Simulation summary

Calculations on the Ba-Ir-Pb compound BaIrPb (P4/nmm) (pressure: 6 GPa) with PBEsol yield a density of states within about 0.2 eV of the Fermi energy of 0.680 states/eV per atom.

Calculations on the Ni-Ag compound Ni4Ag5 (I4/mmm) with mTASK yield a density of states within about 0.2 eV of the Fermi energy of 0.524 states/eV per atom, a spin polarization P close to the Fermi level of -52.17 % and a largest on-site spin moment of 0.723 Bohr magnetons.

With AM05, we obtain for the Au-Co-Sn compound Au2CoSn (F-43m) a density of states within about 0.2 eV of the Fermi energy of 0.891 states/eV per atom, a mean carrier speed at the Fermi energy of 3.265 10⁵ m/s, a spin polarization P close to the Fermi level of -61.88 % and a largest on-site spin moment of 1.371 Bohr magnetons.

Calculations on the Ti-Pt-Al compound Ti2PtAl3 (R-3m) with r2SCAN yield a density of states within about 0.2 eV of the Fermi energy of 0.856 states/eV per atom.

Calculations on nickel silicide (Ni2Si) (Fm-3m) (lattice parameters set to Pd2Si values) with HSE06 yield a density of states within about 0.2 eV of the Fermi energy of 0.599 states/eV per atom and a largest on-site spin moment of 0.000 Bohr magnetons.

With HSE06, we obtain for Zr2Te (Cmcm) (+3% biaxial strain in the (010) plane, other dimensions held) a density of states within about 0.2 eV of the Fermi energy of 0.430 states/eV per atom, an energy difference ΔE with respect to the unstrained lattice of 28.49 meV per atom and a mean in-plane stress σ∥ (positive = tensile) of 6.425 GPa.

With r2SCAN, we obtain for zirconium gallium silicide (Zr4GaSi) (I422) (pressure: 6 GPa) a density of states within about 0.2 eV of the Fermi energy of 0.665 states/eV per atom.

Calculations on the Fe-Rh-Ni compound FeRhNi4 (Amm2) ((001)-plane biaxial strain: +1%) with BEEF-vdW yield a density of states within about 0.2 eV of the Fermi energy of 0.943 states/eV per atom, a spin polarization P close to the Fermi level of -62.42 % and a largest on-site spin moment of 2.850 Bohr magnetons.

With mBEEF, we obtain for BiZnSbO (P4/nmm) a density of states within about 0.2 eV of the Fermi energy of 0.196 states/eV per atom.

With HSE06, we obtain for Pb3SeTe2 (Cmmm) a density of states within about 0.2 eV of the Fermi energy of 0.261 states/eV per atom.

Calculations on Hg5S3SeTe (R3m) with optB88-vdW (remark: doubtful) yield a density of states within about 0.2 eV of the Fermi energy of 0.320 states/eV per atom.

Calculations on zirconium vanadium nickel silicide (ZrV2NiSi2) (R-3m) with PBEsol yield a density of states within about 0.2 eV of the Fermi energy of 1.075 states/eV per atom.

Calculations on the Ni-Ag-Cu-Ga compound Ni3AgCuGa3 (Pmm2) with PBEsol yield a density of states within about 0.2 eV of the Fermi energy of 0.487 states/eV per atom.

Calculations on the Ti-Mn-Fe-Pt compound TiMnFePt (F-43m) ((001)-plane biaxial strain: +2.25%) with PBEsol yield a density of states within about 0.2 eV of the Fermi energy of 0.447 states/eV per atom, a mean carrier speed at the Fermi energy of 3.059 10⁵ m/s, a spin polarization P close to the Fermi level of 44.09 %, a largest on-site spin moment of 3.303 Bohr magnetons, a magneto-crystalline anisotropy energy per atom (positive values indicate an easy axis) of -0.087 meV per atom and a MAE per unit volume (positive for easy-axis anisotropy) of -1.023 MJ/m³.

Calculations on V2TiZr2N5 (R3m) (+1.5% uniaxial strain along [0001]) with r2SCAN yield a density of states within about 0.2 eV of the Fermi energy of 0.502 states/eV per atom, an energy difference ΔE with respect to the unstrained lattice of 2.085 meV per atom and a uniaxial stress σ (positive in tension) of 4.487 GPa.

Calculations on Fe4CoZn5 (P4/mmm) with PBEsol yield a density of states within about 0.2 eV of the Fermi energy of 0.729 states/eV per atom, a spin polarization P close to the Fermi level of -56.55 %, a largest on-site spin moment of 2.303 Bohr magnetons, a MAE per unit volume (positive for easy-axis anisotropy) of -0.831 MJ/m³ and an orbital moment m_orb of the most strongly magnetic element of 0.058 Bohr magnetons.